DFT results

Calculations on ordered LaPtSi1.5Ge0.5 in Amm2 with r²SCAN yield a transverse speed of sound in a polycrystal of 2.664 km/s and an elastic Debye temperature of 325.6 K.